| Compound | Space group | System | Functional | Remark | Equilibrium activation energy of diffusion by Nb vacancies, from its most stable site (Nb-rich) [eV] | Equilibrium activation energy of diffusion by Nb vacancies, from its most stable site (N-rich) [eV] |
|---|---|---|---|---|---|---|
| niobium subnitride | P-31m, No. 162 | Ge solute, Δμi ≤ 0 and vacancy E_f ≥ 0 as the only bounds on the rich limits, no limits from other compounds | optB86b-vdW on r²SCAN geometries | the same calculation in r2SCAN missed its lab check | 5.97 | 3.95 |
| niobium mononitride | P-6m2, No. 187 | Pd solute, Δμi ≤ 0 and vacancy E_f ≥ 0 as the only bounds on the rich limits, no limits from other compounds | PBEsol on r²SCAN geometries | the same calculation in r2SCAN missed its lab check | 5.85 | 3.19 |